Formula	Space group	Method	ΔHf [eV atom⁻¹]
Ni6Ge2Sb	P-62m	r2SCAN	-0.14